Calculated properties

According to DFT-r2SCAN, RbSrIrH$_{6}$ (#216) (on the lattice of CsSrIrH6) (remark: without LO-TO splitting) has a top zone-centre optical mode of 2002 1/cm.
According to DFT-PBEsol, La3Zn2 (Immm) has a DOS near E$_{F}$ (about ±0.2 eV) of 1.202 states/eV per atom, an unscreened plasma energy averaged over polarisation directions of 3.035 eV and a mean ρ$_{0}$ × λ over crystal directions of 16.20 10⁻¹⁶ Ω m².
According to optB86b-vdW, V$_{3}$S$_{2}$ (#139) has a calculated electronic band gap of 0.00 eV.
According to DFT-HSE06, AgGeNO (#59) (remark: doubtful: it relaxed to a cell whose proportions differ from the given one's by over 8%) has an atomic volume of 11.5 Å3/atom.
According to HSE06+D3(BJ), NbTiSSe3 (P3m1) (remark: without LO-TO splitting) has a top zone-centre optical mode of 401 1/cm.
According to DFT-r2SCAN, RbKAuAs (#11) (-2.25% biaxial strain in the (010) plane, other dimensions held) has a min. optical phonon freq. at Γ (imag. as negative) of 43.62 1/cm.
According to DFT-PBEsol, CuInSn (#131) (on the lattice of AuInSn) has a ρ(300 K) of 12.3 uOhm cm.
According to SOGGA, RuPdP (#216) has a formation energy of -0.55 eV/atom.
At the DFT-HSE06 level, Ag5Cu3 (P4/mmm) shows a calculated electronic band gap of 0.00 eV.
According to DFT-PBEsol, Ba$_{6}$SiGeO$_{2}$ (#44) (at 2 GPa) (remark: without LO-TO splitting) has a top zone-centre optical mode of 331 1/cm.
At the DFT-r2SCAN level, Ca$_{3}$Mg$_{2}$Cu$_{2}$P$_{4}$ (#164) shows a directionally averaged hole effective mass (harmonic mean) of 0.223 mₑ, a VRH shear modulus G of 51.22 GPa, an aggregate Young's modulus Y (VRH) of 123.8 GPa, a C$_{11}$ of 160.0 GPa and a C$_{12}$ of 45.17 GPa.
At the DFT-PBEsol level, BaHfBi$_{2}$ (#166) (+1% biaxial strain in the (0001) plane) (remark: without LO-TO splitting) shows a top zone-centre optical mode of 121 1/cm.
At the r2SCAN+D3(BJ)-ATM level, C15 Laves phase TaV$_{2}$ (+1.6% biaxial strain in the (111) plane, other dimensions held) shows a DOS near E$_{F}$ (about ±0.2 eV) of 1.604 states/eV per atom, an energy relative to the unstrained structure of 10.11 meV atom⁻¹ and a mean in-plane stress (negative in compression) of 6.607 GPa.
At the r2SCAN+SOC level, Ba$_{2}$N$_{2}$H (#15) (+2% biaxial strain in the (001) plane) shows a DOS near E$_{F}$ (about ±0.2 eV) of 0.366 states/eV per atom, an energy relative to the unstrained structure of 1.873 meV atom⁻¹ and a mean in-plane stress (negative in compression) of 0.747 GPa.
According to DFT-r2SCAN, Cd$_{2}$SbAsS$_{4}$Br$_{2}$ (#8) has a theoretical density of 4.753 g cm⁻³, an avg. NN distance r$_{NN}$ of 2.535 angstrom, a lattice parameter a of 13.08 angstrom, a lattice parameter b of 3.859 angstrom, a lattice constant c of 9.825 angstrom and a lattice parameter β (conventional cell) of 91.86 °.
At the rVV10 level, P2S3 (P21/c) (on the lattice of As2S3) (remark: without LO-TO splitting) shows a top zone-centre optical mode of 462 1/cm.
According to DFT-PBEsol, CuAl$_{7}$ (#123) has a calculated electronic band gap of 0.00 eV.
At the DFT-PBEsol level, Ga$_{4}$AlAs$_{5}$ (#82) shows a highest Γ-point phonon frequency of the simulation cell of 344.6 1/cm.
According to MS-PBEl, Mo2TiSi3 (Amm2) (+1.5% uniaxial strain along [010]) has a calculated electronic band gap of 0.00 eV.
According to PET-OMAD-S (machine-learned potential), CsLiS (#187) has an atomic volume of 26.2 Å3/atom.
At the DFT-PBEsol level, LuCo$_{4}$Ga (#216) shows a formation energy of -0.22 eV/atom.
At the PET-OMat-S (machine-learned potential) level, Na$_{2}$MgZnAs$_{2}$ (#115) shows a C$_{44}$ of 8.55 GPa, a ν$_{H}$ of 0.320, a longitudinal acoustic velocity (polycrystalline average) of 4.203 km/s, a polycrystalline shear wave velocity of 2.161 km/s and a Debye temperature (elastic) of 255.2 K.
At the DFT-PBEsol level, CdInGaSe$_{2}$Te$_{2}$ (#5) (at 2 GPa) (remark: without LO-TO splitting) shows a top zone-centre optical mode of 242 1/cm.
At the rev-vdW-DF2 level, Ni$_{6}$GeAs (#123) shows an atomic volume of 11.3 Å3/atom.